Calculated properties

1. quartz (silicon(IV) oxide) (P3221, #154), pair made of Si-site Ge and a vacant O site, charge -1, spin 1/2, about C1 symmetry, nucleus: O with 2 Si at 1.60 to 1.65 Å, 3.67 Å from the atom with the most spin: HSE (remark: a lower, rearranged state exists) a_iso(¹⁷O) -36.0 MHz, electron–nuclear dipolar coupling constant T for ¹⁷O (A∥ = A_iso + 2T) -3.79 MHz, ¹⁷O quadrupolar coupling constant CQ -5.24 MHz, asymmetry parameter η 0.27, spin density integrated over the atom's Voronoi cell 0.024 electrons, s contribution to the site's PAW-sphere spin magnetisation 0.004 electrons
2. m-zirconium(IV) oxide, pair made of H in an interstitial position and H in an interstitial position, in its lowest form at each charge: r²SCAN (remark: the pair may not be bound; not checked against measurements) lowest eigenvalue of the elastic dipole tensor in charge state +2, with the Fermi level at the VBM (positive for lattice expansion) -4.5 eV, intermediate principal value of the elastic dipole tensor (positive = expansive) for charge state +2, Fermi level at the VBM 0.8 eV, largest principal elastic dipole component, q = +2, Fermi level referenced to and set at the VBM (positive sign for lattice dilation) 11.1 eV
3. a-InGaZnO4 model prepared by cooling at 270 K/ps, O atom (bonded to 1 In and 2 Ga at 1.86 to 2.22 Å), defect-free, quenched sample 7: HSE06 on r²SCAN geometries (remark: such values missed their lab check; a learned potential made the glass) ¹⁷O QCC (C_Q) 5.74 MHz
4. wurtzite gallium mononitride, pair made of N-site P and H in an interstitial position, charge 0, spin 1/2, about Cs symmetry, nucleus: Ga with 4 N at 1.91 to 1.96 Å, 4.21 Å from the atom with the most spin, mean of 2 alike: HSE (remark: this charge is never the stable one; the isotropic part lacks core polarization) ⁶⁹Ga A-tensor eigenvalue of least magnitude 32.0 MHz, ⁶⁹Ga A-tensor eigenvalue of intermediate magnitude 32.0 MHz, ⁶⁹Ga A-tensor eigenvalue of largest magnitude 38.9 MHz
5. Pca2_1 Hf0.5Zr0.5O2 (001) slab in vacuum (8 cation layers), polar axis c, Hf and Zr in alternate planes, with 2 H2O taken up on each face and 1 × (H⁺ taken off on the positive face and H⁺ added on the negative face) per 26 Å² cell: r²SCAN+rVV10 (remark: not checked against measurements; sensitive to the arrangement of H) vacuum level difference between the polar faces (positive minus negative) 0.69 eV
6. (La + Cl)-doped rutile TiO2 (8-f.u. cell, 1 Ti replaced with La, 1 O replaced with Cl), lowest arrangement found, stress-free, space group Imm2, the ideal rutile cell's axes a ≤ b: r²SCAN+rVV10 (remark: not checked against measurements; the cell is polar, so this may be a frozen ferroelectric's response; undoped rutile TiO2 comes out much too soft; includes local shifts around the defects) P_ion (formal charges) 16.7 μC cm⁻²
7. monoclinic hafnium(IV) oxide, pair made of O-site C and O-site F, charge +2, spin 1/2, on the O site with 3 Hf at a mean 2.08 Å and the O site with 3 Hf at a mean 2.08 Å, about C1 symmetry, nucleus: C with 1 O at 1.45 Å and 2 Hf at 2.18 to 2.20 Å, part of the defect and with the most spin: HSE ¹³C isotropic hyperfine parameter a_iso 96.1 MHz, ¹³C anisotropic hyperfine parameter b (A∥ = a + 2b) 64.0 MHz, spin density integrated over the atom's Voronoi cell 0.726 electrons, s contribution to the site's PAW-sphere spin magnetisation 0.025 electrons, spin-up minus spin-down p occupation in the atom's PAW sphere 0.347 electrons
8. gaseous Rh(acac)(C2H4)⁻, doublet, anion of: (acetylacetonato)(ethylene)rhodium: ωB97X-D3(BJ) Rh–O interatomic distance (central atom to ligand) 2.215 Å, Rh–C interatomic distance (central atom to ligand) 2.031 Å, C2H4-Rh-O angle 138 degrees, angle between two Rh–O bonds 83 °
9. monoclinic gallium sesquioxide, Ga-site Cu, charge 0, spin 1, on the Ga site with 6 O at a mean 2.00 Å, about Cs symmetry, nucleus: O with 2 Ga at 1.84 to 1.94 Å and 1 Cu at 1.97 Å, 1.97 Å from the atom with the most spin, mean of 2 alike: DD-PBE0 on HSE06 geometries a_iso(¹⁷O) -31.4 MHz, electron–nuclear dipolar coupling constant T for ¹⁷O (A∥ = A_iso + 2T) -15.1 MHz, ¹⁷O quadrupolar coupling constant CQ 6.17 MHz, spin density integrated over the atom's Voronoi cell 0.172 electrons
10. TiBr4 on clean Co(0001), coverage 1.19 per nm², intact: rev-vdW-DF2 closest bonding distance of adsorbate Ti to surface Co 2.07 Å
11. gaseous TaCl5(PH3), name: pentachloro(phosphine)tantalum: ωB97M-V without VV10//ωB97X-D3(BJ) (remark: not checked against measurements) average static electronic dipole polarizability 21.7 Å³
12. Ni/Si-terminated NiSi(111) with adsorbed SiI3: rev-vdW-DF2 net atoms-in-molecules (AIM) charge of the adsorbate -0.15 e, adsorption-induced work function change at a coverage of one adsorbate per 1.16 nm² -0.02 eV, highest adsorbate normal-mode frequency (harmonic approximation) 381 1/cm
13. Ge-substituted Pca2₁ ZrO2, 6.25% of cation sites, clamped to the polar phase's (001) plane at +2% biaxial strain, in its own lowest orientation, one quasi-random Zr30Ge2O64 cell: r²SCAN+rVV10 cell volume divided by the number of cation sites 34.62 Å³, in-plane film stress, averaged over the two in-plane directions (tensile > 0) 5.1 GPa
14. bare NiAl(110) surface, reaction MoO2Cl2 → MoO2Cl* + Cl*, 0.92 nm² cell, gas at 10 Pa: transition-state theory on r²SCAN+rVV10 (remark: this method missed its lab check on sticking probabilities; a higher saddle may lie on the way; a structure isn't fully relaxed; the product can fall back, so it assumes a further step that takes 1 s) common logarithm of the net per-site reaction rate in s⁻¹ at 150 °C, competition from other reactions ignored 1.6, common logarithm of the net per-site reaction rate in s⁻¹ at 250 °C, competition from other reactions ignored 1.4, common logarithm of the net per-site reaction rate in s⁻¹ at 350 °C, competition from other reactions ignored 1.3, common logarithm of the net per-site reaction rate in s⁻¹ at 450 °C, competition from other reactions ignored 1.2
15. reaction Ru(dmbd)(CO)3(g) + 3 HCHO(g) → Ru(s) + CH3CCH(g) + 3 C2H4(g) + 3 CO2(g), dmbd: 2,3-dimethylbutadiene: optB88-vdW//rev-vdW-DF2 (remark: this method missed its lab check, putting depositions too far uphill) reaction energy without zero-point or thermal corrections -0.32 eV, ΔrG at 200 °C, pi = 1 bar for every gas -2.31 eV, ΔrG at 300 °C, pi = 1 bar for every gas -2.71 eV, ΔrG at 400 °C, pi = 1 bar for every gas -3.11 eV
16. N dangling bond (backed by two Ga and one Al) near the interface of Si3N4 on the polar faces of Al0.25Ga0.75N, 0.8 Å into the Al0.25Ga0.75N from interface 2, the N face, (000-1), of Al0.25Ga0.75N against Si3N4, total charge 0, reaction: N• + H2 → N-H + H: LC-ωPBE (remark: one path at one site in one model; the released atom ends up bonded, not free; more than one step, with one saddle converged; not checked against measurements) forward energy barrier 0.46 eV, activation energy of the reverse reaction 0.85 eV